crystal; space group; functional; ħω_max [meV]
BSi₂Ti₆; P6̄2m, no. 189; r2SCAN; 79